1. clean (111) facet of bixbyite-structured In<sub>2</sub>O<sub>3</sub>, N atom (bonded to 2 H and C, and to In of the surface; donating an H bond to O) of intact adsorbed aniline, coverage 0.56 per nm²: r2SCAN+rVV10 min. N-H bond distance 1.01 Å, maximum N–H bond length 1.02 Å, N–C bond length 1.40 Å, N–In bond length to the surface 2.43 Å, H···O distance of the donated hydrogen bond 2.07 Å, vertical distance above the highest heavy atom of the adsorbate-free surface 1.4 Å